Calculated properties

Ni2Pt (Amm2), (001) surface, slab: large / RPBE / H2O adsorption energy (RPBE) -0.06 eV / NH3 adsorption energy (RPBE) -0.63 eV / E_ads(H2O) − E_ads(NH3) (RPBE) 0.57 eV
Ni16Pt16Ge6Si24BAs (P1), (001) surface, slab: large / RPBE / H2O adsorption energy (RPBE) -0.20 eV / NH3 adsorption energy (RPBE) -0.94 eV / E_ads(H2O) − E_ads(NH3) (RPBE) 0.74 eV
Co8Pt16BP3(001) slab (P4/mmm, No. 123), slab: large / RPBE / H2O adsorption energy (RPBE) -0.04 eV
LiZrTiTaC2S2(0001) slab (R3m, No. 160) / RPBE / H2O adsorption energy (RPBE) -0.56 eV
Mo3OsPt2 (Pmma), (001) surface, slab: large / RPBE / H2O adsorption energy (RPBE) -0.24 eV / NH3 adsorption energy (RPBE) -0.69 eV / E_ads(H2O) − E_ads(NH3) (RPBE) 0.45 eV
Pt2CuB(130) slab (Cmcm, No. 63), slab: large / RPBE / H2O adsorption energy (RPBE) -0.25 eV / NH3 adsorption energy (RPBE) -0.95 eV / E_ads(H2O) − E_ads(NH3) (RPBE) 0.71 eV